{"formula": "HfFeRu4Ge2", "sg": "P4/mmm", "xc": "r2SCAN+rVV10", "cell volume per atom [Å3/atom]": 14.0}
{"formula": "BaMnF4", "sg": "Cmc21", "xc": "r2SCAN+U+rVV10", "maximum magnetic moment on an individual atom [μB]": 4.19, "magnetization [T]": 0.00, "energy change from FM to the most stable non-FM ordering [meV per magnetic atom]": -16, "lab value": "ordered moment 4.8 μB (for Mn, neutron diffraction)"}
{"formula": "EuRu2Ge2", "sg": "I4/mmm", "xc": "r2SCAN", "net spin moment [μ_B/atom]": 1.39}
{"formula": "Y4C3", "sg": "I-43d", "xc": "r2SCAN+rVV10", "density ρ [g cm⁻³]": 5.38, "E_compound − E_competing phases [meV atom⁻¹]": 39, "cohesive energy per atom [eV atom⁻¹]": 6.20}
{"formula": "Na2GaSb", "sg": "Fm-3m", "xc": "r2SCAN", "density ρ [g cm⁻³]": 4.01, "cohesive energy per atom [eV atom⁻¹]": 2.15}
{"formula": "CrOsP", "sg": "Pnma", "xc": "r2SCAN", "maximum magnetic moment on an individual atom [μB]": 2.98, "magnetization [T]": 0.00, "energy change from FM to the most stable non-FM ordering [meV per magnetic atom]": -238}
{"formula": "lithium iron nitride", "sg": "P2_1/m", "xc": "r2SCAN", "formation energy from the elements [eV atom⁻¹]": -0.50}
{"formula": "Ru2TiGe", "sg": "Fm-3m", "case": "temperature: 900, doping: 20", "xc": "r2SCAN with spin-orbit coupling", "electron conductivity effective mass m*_c (n = 10²⁰ cm⁻³, T = 900 K) [m_e]": 0.98, "power factor S²σ at optimal electron doping at 900 K for a relaxation time of 10 fs [μW/(cm K²)]": 89.5, "(S²σ)_max for electron doping along the highest-PF axis (CRTA, τ = 10 fs, T = 900 K) [μW/(cm K²)]": 89.5, "hole conductivity effective mass m*_c (p = 10²⁰ cm⁻³, T = 900 K) [m_e]": 0.27, "power factor S²σ at optimal hole doping at 900 K for a relaxation time of 10 fs [μW/(cm K²)]": 23.9, "doping-optimized p-type power factor along the most favorable axis at 900 K for a 10 fs scattering time [μW/(cm K²)]": 23.9}
{"formula": "EuBe2(BO3)2", "sg": "P-1", "xc": "r2SCAN", "density ρ [g cm⁻³]": 4.23, "E_compound − E_competing phases [meV atom⁻¹]": 35, "cohesive energy per atom [eV atom⁻¹]": 6.44}
{"formula": "NdBi2O4Cl", "sg": "P4/mmm", "xc": "r2SCAN+rVV10", "modulus of rigidity [GPa]": 39, "elastic modulus [GPa]": 100}
{"formula": "LuAgTe2", "sg": "P-3m1", "xc": "r2SCAN+rVV10", "formation energy from the elements [eV atom⁻¹]": -1.00}
{"formula": "YS2", "sg": "P21/c", "xc": "r2SCAN", "formation energy from the elements [eV atom⁻¹]": -1.99}